{"formula": "Cs5SiAs3", "sg": "Pnma", "xc": "r2SCAN+rVV10", "single-crystal elastic constant C11 [GPa]": 35.7, "single-crystal elastic constant C12 [GPa]": 14.4, "single-crystal elastic constant C13 [GPa]": 7.1, "single-crystal elastic constant C22 [GPa]": 32.2, "single-crystal elastic constant C23 [GPa]": 13.0, "single-crystal elastic constant C33 [GPa]": 26.2}
{"formula": "triclinic RbGaSi3O8", "sg": "No. 2", "xc": "r2SCAN", "single-crystal elastic constant C24 [GPa]": -15.3, "single-crystal elastic constant C25 [GPa]": -10.8, "single-crystal elastic constant C26 [GPa]": -18.4, "single-crystal elastic constant C34 [GPa]": -18.8, "single-crystal elastic constant C35 [GPa]": -12.9, "single-crystal elastic constant C36 [GPa]": -1.3}
{"formula": "tetragonal MgFe4Rh5", "sg": "No. 123", "xc": "r2SCAN", "single-crystal elastic constant C11 [GPa]": 293, "single-crystal elastic constant C12 [GPa]": 148, "single-crystal elastic constant C13 [GPa]": 131, "single-crystal elastic constant C33 [GPa]": 280, "single-crystal elastic constant C44 [GPa]": 114, "single-crystal elastic constant C66 [GPa]": 112}
{"formula": "monoclinic C2H5O3Re", "sg": "No. 14", "xc": "r2SCAN+rVV10", "single-crystal elastic constant C11 [GPa]": 23.3, "single-crystal elastic constant C12 [GPa]": 7.1, "single-crystal elastic constant C13 [GPa]": 11.3, "single-crystal elastic constant C22 [GPa]": 20.2, "single-crystal elastic constant C23 [GPa]": 8.7, "single-crystal elastic constant C33 [GPa]": 25.7}
{"formula": "CuCrSnTe4", "sg": "Imma", "xc": "r2SCAN+rVV10", "single-crystal elastic constant C44 [GPa]": 27.4, "single-crystal elastic constant C55 [GPa]": 27.2, "single-crystal elastic constant C66 [GPa]": 19.2}
{"formula": "monoclinic Ba8InGe2", "sg": "No. 12", "xc": "r2SCAN", "single-crystal elastic constant C11 [GPa]": 26.9, "single-crystal elastic constant C12 [GPa]": 11.0, "single-crystal elastic constant C13 [GPa]": 10.3, "single-crystal elastic constant C22 [GPa]": 32.3, "single-crystal elastic constant C23 [GPa]": 10.7, "single-crystal elastic constant C33 [GPa]": 27.0}
{"formula": "orthorhombic BaPr2NiO5", "sg": "No. 71", "xc": "r2SCAN+U", "single-crystal elastic constant C11 [GPa]": 249, "single-crystal elastic constant C12 [GPa]": 59.0, "single-crystal elastic constant C13 [GPa]": 96.7, "single-crystal elastic constant C22 [GPa]": 230, "single-crystal elastic constant C23 [GPa]": 67.1, "single-crystal elastic constant C33 [GPa]": 229}
{"formula": "triclinic Ga(SO4)F", "sg": "No. 2", "xc": "r2SCAN", "single-crystal elastic constant C11 [GPa]": 154, "single-crystal elastic constant C12 [GPa]": 27.0, "single-crystal elastic constant C13 [GPa]": 48.7, "single-crystal elastic constant C22 [GPa]": 128, "single-crystal elastic constant C23 [GPa]": 36.0, "single-crystal elastic constant C33 [GPa]": 163}
{"formula": "hexagonal Y3Ge3Si2", "sg": "No. 189", "xc": "r2SCAN", "single-crystal elastic constant C11 [GPa]": 131, "single-crystal elastic constant C12 [GPa]": 48.2, "single-crystal elastic constant C13 [GPa]": 52.8, "single-crystal elastic constant C33 [GPa]": 155, "single-crystal elastic constant C44 [GPa]": 63.3}
{"formula": "orthorhombic Y2Pd3", "sg": "No. 71", "xc": "r2SCAN", "single-crystal elastic constant C44 [GPa]": 19.3, "single-crystal elastic constant C55 [GPa]": 37.5, "single-crystal elastic constant C66 [GPa]": 43.4}
{"formula": "Te3Cl2", "sg": "P21/c", "xc": "r2SCAN+rVV10", "single-crystal elastic constant C11 [GPa]": 30.9, "single-crystal elastic constant C12 [GPa]": 7.3, "single-crystal elastic constant C13 [GPa]": 10.1, "single-crystal elastic constant C22 [GPa]": 56.8, "single-crystal elastic constant C23 [GPa]": 11.0, "single-crystal elastic constant C33 [GPa]": 33.7}
{"formula": "monoclinic NiMnTe4", "sg": "No. 10", "xc": "r2SCAN+rVV10", "single-crystal elastic constant C11 [GPa]": 46.1, "single-crystal elastic constant C12 [GPa]": 26.9, "single-crystal elastic constant C13 [GPa]": 32.5, "single-crystal elastic constant C22 [GPa]": 105, "single-crystal elastic constant C23 [GPa]": 31.8, "single-crystal elastic constant C33 [GPa]": 98.4}
{"formula": "V7S8", "sg": "P-1", "xc": "r2SCAN", "single-crystal elastic constant C44 [GPa]": 86.5, "single-crystal elastic constant C55 [GPa]": 88.5, "single-crystal elastic constant C66 [GPa]": 54.2, "single-crystal elastic constant C14 [GPa]": -2.7, "single-crystal elastic constant C15 [GPa]": 0.8, "single-crystal elastic constant C16 [GPa]": -1.1}
{"formula": "monoclinic Y4Mg5Ni2", "sg": "No. 10", "xc": "r2SCAN", "single-crystal elastic constant C11 [GPa]": 72.2, "single-crystal elastic constant C12 [GPa]": 27.5, "single-crystal elastic constant C13 [GPa]": 32.0, "single-crystal elastic constant C22 [GPa]": 69.2, "single-crystal elastic constant C23 [GPa]": 35.5, "single-crystal elastic constant C33 [GPa]": 84.5}
{"formula": "Nb2(PO4)3", "sg": "C2/c", "xc": "r2SCAN", "single-crystal elastic constant C11 [GPa]": 191, "single-crystal elastic constant C12 [GPa]": 86.9, "single-crystal elastic constant C13 [GPa]": 75.8, "single-crystal elastic constant C22 [GPa]": 172, "single-crystal elastic constant C23 [GPa]": 73.8, "single-crystal elastic constant C33 [GPa]": 69.0}
{"formula": "trigonal Ba6NiZn", "sg": "No. 163", "xc": "r2SCAN", "single-crystal elastic constant C11 [GPa]": 19.8, "single-crystal elastic constant C12 [GPa]": 7.0, "single-crystal elastic constant C13 [GPa]": 6.0, "single-crystal elastic constant C33 [GPa]": 21.7, "single-crystal elastic constant C44 [GPa]": 5.9, "single-crystal elastic constant C15 [GPa]": -1.9}